First-principles data

| compound | functional | remark | z(Ag) − z(top atoms of clean surface) [Å] | off-site relaxation distance of silver [Å] | shortest Ag–Si distance [Å] | q<sub>Bader</sub>(Ag) [e] | maximum displacement of the host atoms [Å] |
|---|---|---|---|---|---|---|---|
| Ag substituting for one Nb atom at a depth of 0.7 Å in Si-terminated NbSi<sub>2</sub>(10-12) | rev-vdW-DF2 | a host atom moved far off its site | -0.70 | 0.09 | 2.59 | -0.24 | 1.41 |